MnFe (Pm-3m) by DFT-LDA → formation energy 0.09 eV per atom